Calculated properties

rev-vdW-DF2 gives PH3 adsorbed at the bare (110) facet of RuO2 (molecular adsorption, coverage 0.85 nm⁻²) (remark: at best metastable, as a reacted form is lower in r2SCAN+rVV10) a minimum P-Ru distance between adsorbate P and surface Ru of 2.36 angstrom.